gaseous IrMe3, name: trimethyliridium | ωB97X-D3(BJ) | center-to-ligand Ir-C separation 1.982 Å | smallest C–Ir–C bond angle 105 deg | largest carbon–iridium–carbon bond angle 106 deg
amorphous In-Ga-Zn-O (In:Ga:Zn = 3:1:1), O atom (bonded to 2 In, 1 Ga and 1 Zn; 2.45 Å from the defect) at interstitial H (charge +1; as a hydroxyl; nearest metals Ga at 2.6 Å, In at 2.6 Å, In at 2.6 Å, In at 3.0 Å and Zn at 3.2 Å) | HSE06 on r²SCAN geometries (remark: such values missed their lab check; a learned potential made the glass) | ¹⁷O quadrupolar coupling constant C_Q 3.18 MHz
HBr adsorbed on bare W(110), coverage 0.88 per nm², reacted: split into Br (on W) and H (on W), 1 Br-H bond opened | RPBE (remark: the same calculation in r2SCAN+rVV10 missed its lab check; other products may be lower) | energy of reactive adsorption from the gas phase, negative for exothermic adsorption -2.38 eV
RuCl2(CO)2* ⟶ RuCl(CO)2* + Cl* dissociation on the mixed Ru/Si-terminated (110) facet of RuSi (CsCl type) | harmonic transition-state theory on r²SCAN+rVV10//rev-vdW-DF2 (remark: the same calculation in rev-vdW-DF2 missed its lab check on barriers; the saddle has no imaginary mode on a rigid slab) | log₁₀ of the forward rate constant k_f (s⁻¹) at 200 °C 5.0 | log₁₀ of the forward rate constant k_f (s⁻¹) at 300 °C 6.5 | log₁₀ of the forward rate constant k_f (s⁻¹) at 400 °C 7.5 | lg(k_rev/s⁻¹) at 300 °C, site-normalised, unit coverages 7.1
amorphous In-Ga-Zn-O (In:Ga:Zn = 1:3:2), O atom (bonded to 1 Ga and 2 Zn; 3.65 Å from the defect) at interstitial H (charge +1; as a hydroxyl; nearest metals Zn at 2.4 Å, Zn at 2.5 Å, In at 2.6 Å, Ga at 2.6 Å and In at 2.7 Å) | r²SCAN (remark: such values missed their lab check; a learned potential made the glass) | ¹⁷O quadrupolar coupling constant C_Q 3.74 MHz | EFG asymmetry parameter η 0.72
Sb_B in free-standing monolayer h-BN | r²SCAN+rVV10 (remark: such values missed their lab check) | acceptor level (0/-) above E_v 4.95 eV | Fermi-level position of the 0/-1 charge-state transition, with the vacuum level as zero -1.09 eV
wurtzite AlN in P6_3mc, #186, substitutional H impurity at the N site, charge state -2, off-site H (interstitial–vacancy-like), free-carrier scattering neglected, defect concentration 1×10²⁰ cm⁻³, directionally averaged | r²SCAN + T-matrix and Boltzmann transport (remark: this method missed its lab check on dopants that give free carriers; its structure depends on the supercell's size) | LTC at 300 K with the defect modelled solely by its mass difference ΔM 325 W m⁻¹ K⁻¹
non-crystalline Ta2O5 with 4.7 surface OH groups per square nanometer, reaction C3H9OSi* + H2 → C3H10OSi + H* at a full inhibitor layer of (dimethylamino)trimethylsilane (bound by SiMe3(NMe2) + H* → SiC3H9* + C2H7N; 3.9 per nm²), 1.27 nm² supercell, gas pressure 10 Pa | transition-state theory on rev-vdW-DF2//r²SCAN+rVV10 (remark: r2SCAN+rVV10 missed its lab check on layers' densities and losses; one patch of a glass that a learned potential made; the loss may only thin the layer; the slab has a lower form) | log10 of the net turnover frequency in s⁻¹ at 150 °C, neglecting competing reactions -17.2 | log10 of the net turnover frequency in s⁻¹ at 250 °C, neglecting competing reactions -13.4 | log10 of the net turnover frequency in s⁻¹ at 350 °C, neglecting competing reactions -10.8 | log10 of the net turnover frequency in s⁻¹ at 450 °C, neglecting competing reactions -8.9